According to PBEsol on HSE06 geometries, a nearest-neighbor Ge(Al)–Sc(Al) pair in AlN (aluminum nitride) (charge 0, spin 1/2, about C1 symmetry, nucleus: Sc with 4 N at 2.05 to 2.10 Å, part of the defect, 2.86 Å from the atom with the most spin) (remark: transition-metal guests' couplings missed their lab check; this charge is never the stable one) has a Fermi contact hyperfine coupling of ⁴⁵Sc of 22.6 MHz and an axial ⁴⁵Sc HFC parameter b (A∥ = A_iso + 2b) of 19.6 MHz.